{"compound": "bare (0001) face of ruthenium", "system": "reaction C5H14NSi* + NH3 → SiMe3(NMe2) + NH2* at a full inhibitor layer of (dimethylamino)trimethylsilane (bound by SiMe3(NMe2) → SiC5H14N* + ½ H2; 1.9 per nm²), 1.57 nm² slab cell, gas phase at 10 Pa", "method": "transition-state theory on optB88-vdW//r²SCAN+rVV10", "remark": "r2SCAN+rVV10 missed its lab check on layers' densities and losses; the loss may only thin the layer", "log₁₀ of the net reaction rate per surface site (s⁻¹) at 150 °C, side reactions ignored": -6.7, "log₁₀ of the net reaction rate per surface site (s⁻¹) at 250 °C, side reactions ignored": -5.1, "log₁₀ of the net reaction rate per surface site (s⁻¹) at 350 °C, side reactions ignored": -4.0, "log₁₀ of the net reaction rate per surface site (s⁻¹) at 450 °C, side reactions ignored": -3.2}
{"compound": "OH-terminated amorphous SiO2 (4.1 OH nm⁻²)", "system": "reaction O-H* + ZrCl4 → O-ZrCl3* + HCl at a full inhibitor layer of (dimethylamino)trimethylsilane (bound by SiMe3(NMe2) + H* → SiC3H9* + C2H7N; 2.8 per nm²), 1.45 nm² slab cell, gas phase at 10 Pa", "method": "transition-state theory on HSE06-D3(BJ)//r²SCAN+rVV10", "remark": "not checked against measurements; one patch of a glass that a learned potential made; the slab has a lower form; with estimated vibrations", "log₁₀ of the net reaction rate per surface site (s⁻¹) at 150 °C, side reactions ignored": -8.5, "log₁₀ of the net reaction rate per surface site (s⁻¹) at 250 °C, side reactions ignored": -7.1, "log₁₀ of the net reaction rate per surface site (s⁻¹) at 350 °C, side reactions ignored": -6.2}